Calculated properties

Formula; System; Functional; Remark; Quadrupole coupling C_Q of ⁶⁷Zn [MHz]
a-In-Zn-O (cation ratio In:Zn = 1:3); "Zn atom (bonded to 4 O; 3.50 Å from the defect) at an O vacancy with one H 3.5 Å away (charge -1; as H on metal; the missing O was bonded to 1 In and 3 Zn; the metals nearest to the vacant site are Zn at 1.5 Å, Zn at 2.0 Å, Zn at 2.1 Å, In at 2.1 Å and In at 3.5 Å)"; LAK on r2SCAN geometries; "such values missed their lab check; a learned potential made the glass; it may ionize in a larger cell; metals trap two of the electrons, and in HSE06 such forms are almost never as stable as charge +1"; 28.3